| Crystal | System | Method | Remark | IR band intensity per simulation cell (electric field along the surface normal) [km/mol] |
|---|---|---|---|---|
| α-cristobalite SiO$_{2}$(101) surface with 4.9 single silanol groups per nm² | band of the skeletal bend at C bonded to O and Ru (mixed with the skeletal bend at Ru bonded to two C and three O; the higher in wavenumber of 2 such; 2 modes per cell) at the reacting site after the step O-Ru(C5H5)(CO)2* + H2O → O-Ru(OH)(CO)2* + CpH (earlier: RuCpEt(CO)2 binds at O-H and loses Et as C2H6), 1.6 nm² surface cell | r2SCAN+rVV10 | not checked against measurements; the product may have lower forms | 1.8 |